{"formula": "amorphous SiO2 surface with 4.1 OH groups per nm²", "case": "band of the Si-O stretch of O bonded to Hf and Si (mixed with the symmetric Hf-O stretch of O bonded to Hf and Si; the higher in wavenumber of 2 such; one mode per cell) at the reacting site after the step O-H* + O-HfBr3* → (O)2HfBr2* + HBr (earlier: HfBr4 binds at O-H and loses Br as HBr), cell area 1.5 nm²", "xc": "PBEsol", "remark": "not checked against measurements; one small patch, and a learned potential made the glass; the product may have lower forms; rough, from few k-points", "per-cell infrared absorption intensity summed over x and y in the surface plane [km/mol]": 250}
{"formula": "P substituting for Ti at the coincidence interface of C54 TiSi2(001) with N-terminated TiN(111)", "case": "one solute atom per 1.38 nm², matched at 7:19 surface cells, rotated by 4.2°, TiN strained by -3.1% and -3.6%, with a the shortest axis and c the longest", "xc": "r2SCAN", "remark": "not checked against measurements; an idealized interface, with no sites tried inside the TiN; the solute relaxes over 1 Å off that site", "minimum segregation energy over all sites, relative to a substitutional site in bulk TiSi2 (negative if bound) [eV]": -1.88}
{"formula": "amorphous form of Ga2O3", "case": "O atom (neighbours Ga at 1.90 Å (which has 4 O), Ga at 1.93 Å (4 O), Ga at 1.96 Å (5 O); 2.3 Å from the defect) at an O vacancy holding one H (charge +1; as H on metal; the missing O was bonded to 3 Ga; nearest metals Ga at 1.9 Å, Ga at 1.9 Å, Ga at 2.2 Å, Ga at 3.2 Å and Ga at 3.4 Å)", "xc": "HSE06 on r2SCAN geometries", "remark": "such values missed their lab check; a learned potential made the glass", "nuclear quadrupole coupling constant C_Q of ¹⁷O [MHz]": 5.13, "asymmetry parameter of the nuclear quadrupole interaction": 0.26}
{"formula": "ClF3 adsorption on GaN(0001) covered by OH on 0.75 and H2O on 0.25 of the top Ga atoms", "case": "molecular adsorption, coverage 0.95 nm⁻²", "xc": "ωB97M-V//r2SCAN+rVV10", "remark": "not checked against measurements; the slab has an unscreened polarization field; the surface is metastable, as it has a lower form; at best metastable, as a reacted form is lower in r2SCAN+rVV10", "adsorption energy, defined as E(adsorbate/surface) − E(surface) − E(free adsorbate) [eV]": -0.57}
{"formula": "non-polar orthorhombic (Pbcn) Hf0.5Zr0.5O2 with La on 3.12% of the cation sites and H on 1.56% of the anion sites", "case": "stress-free, one quasi-random Zr16Hf15LaO63H cell", "xc": "HSE06 on r2SCAN+rVV10 geometries", "remark": "not checked against measurements", "computed E_gap (counting any defect levels) [eV]": 6.03}
{"formula": "β-Si3N4(10-10) slab terminated by 4.5 NH2 and 4.5 NH per square nanometer of surface", "case": "adsorbed product of the step NH2* + HCOOH → O2CH* + NH3, surface coverage 0.76 nm⁻²", "xc": "r2SCAN on r2SCAN+rVV10 geometries", "remark": "the product may have lower forms", "ΔE_vac relative to the adsorbate-free surface [eV]": 0.06}
{"formula": "zinc-blende GaP", "sg": "F-43m", "case": "interstitial As, charge -1, no free-carrier scattering, 1e20 defects/cm³", "xc": "HSE06 (partly with r2SCAN force constants) + T-matrix and Boltzmann transport", "remark": "the same calculation in r2SCAN missed its lab check on dopants that give free carriers; the defect's scattering is probably a little low; from a small supercell, whose images affect the defect strongly", "⟨τph-def⁻¹⟩ at 0.5 THz (IFC perturbation only) [ns⁻¹]": 0.12, "⟨τph-def⁻¹⟩ at 1 THz (IFC perturbation only) [ns⁻¹]": 2.9, "⟨τph-def⁻¹⟩ at 1.5 THz (IFC perturbation only) [ns⁻¹]": 41, "⟨τph-def⁻¹⟩ at 2 THz (IFC perturbation only) [ns⁻¹]": 140, "⟨τph-def⁻¹⟩ at 3 THz (IFC perturbation only) [ns⁻¹]": 92}
{"formula": "4H-silicon carbide", "sg": "P6_3mc", "case": "Fe incorporated on the Si sublattice, at a hexagonal (h) Si lattice site, total spin moment 3 μB in the +1 charge state and 4 μB in the 0 charge state", "xc": "DD-r2SCAN", "remark": "the spin is unsure", "(+1/0) defect level above the top of the valence band [eV]": 0.60, "(+1/0) defect level below the bottom of the conduction band [eV]": 2.90}